[harmonic transition-state theory on RPBE//rev-vdW-DF2] reaction Mo(EtCp)* → Mo* + (EtCp)* on Mo(110) (remark: an adsorbate's ring lies on the surface, and has nearly left its metal): log10 of the forward rate constant in s⁻¹ (200 °C) = 12.0, log10 of the forward rate constant in s⁻¹ (300 °C) = 12.2, log10 of the forward rate constant in s⁻¹ (400 °C) = 12.4
[transition-state theory on HSE06-D3(BJ)//r2SCAN+rVV10 with a CCSD(T) cluster correction] SiO2(101) (α-cristobalite, 4.9 single silanols/nm²), reaction O-B(OiPr)2* + H2O → O-B(OH)(OiPr)* + iPrOH (co-reactant's ligand exchange; following O-H* + B(OiPr)3 → O-B(OiPr)2* + iPrOH; the grafted B is bonded to one O of the surface), 1.63 nm² cell (remark: r2SCAN+rVV10 missed its lab check on barriers; the products lie above the transition state): log10 of the rate constant of crossing the barrier in s⁻¹ (from the adsorbed state, 300 °C) = 4.9, log10 of the rate constant of crossing the barrier in s⁻¹ (from the adsorbed state, 400 °C) = 5.8
[r2SCAN+rVV10//rev-vdW-DF2] SiHCl3* → SiCl3* + H* on Br-precovered, Si-terminated NbSi2(10-12) (6.5 Br/nm²), 1.53 nm² cell (remark: the same calculation in rev-vdW-DF2 missed its lab check on clean surfaces' barriers; the surface itself rearranges; the barrier may be too high, as the path starts above the reactants' lowest state; the layer rearranges into a higher form than its reference, and a lower one may exist): activation barrier from the adsorbed reactant = 1.45 eV
[binary-encounter-Bethe (BEB) theory on Hartree-Fock orbitals with an ωB97M-V threshold] gaseous GeCl4(NH3), name: amminetetrachlorogermanium (remark: this method missed its lab check): peak total electron-impact ionization cross section = 18.0 Å²